Simulation summary

Task: estimate the r2SCAN+rVV10 result for BaPbHf2O6 (No. 225).
Answer: formation energy -3.25 eV atom⁻¹

Task: estimate the DFT-LDA result for CuS2C2O6H6 (No. 2).
Answer: largest single-site spin moment (m_max) 0.000 μ_B

Task: estimate the HSE06 hybrid DFT result for SrPbZr3O8 (Cm).
Answer: a 12.06 Å, cell parameter along the b axis 6.514 Å, length of lattice vector c 5.514 Å, ρ_calc 5.700 g/cm^3, mean NN distance 2.127 Å and β angle of the conventional unit cell 110.5 °

Q: What does DFT-LDA give for Bi2SbGaS6 (No. 160)?
A: The theoretical Eg is 0.59 eV.